At the ωB97M-V//ωB97X-D3(BJ) level, gaseous SiBr4 (name: silicon tetrabromide) shows a Br-centred 4p character of the orbital holding the additional electron in the structurally relaxed anion of 50 %, a Si-centred 3s character of the orbital holding the additional electron in the structurally relaxed anion of 30 %, a Si-centred 3p character of the orbital holding the additional electron in the structurally relaxed anion of 15 % and a r.m.s. radius of the attached electron's orbital in the geometry-optimised anion of 2.4 Å.